r²SCAN gives Ga₃B₂P₅ in Imm2, no. 44 a ρ_calc of 3.895 g/cm^3, a mean nearest-neighbor separation of 2.105 angstrom, a lattice constant a of 3.562 angstrom, a unit-cell parameter b of 17.84 angstrom, a c-axis length of 5.175 angstrom and a mean first-shell distance ⟨R⟩ for the P site of 2.139 angstrom.

HSE predicts that CsGaSe2 in C2/c (at 2 GPa) has a calculated Eg^dir of 3.766 eV.

DD-PBE0 predicts that BiSeCl in R3m has a calculated band-gap energy of 1.95 eV.

TPSS predicts that Hg3ZnS4 in R3m (remark: doubtful: it includes the strain energy of another functional's geometry) has a heat of formation of -0.23 eV atom⁻¹.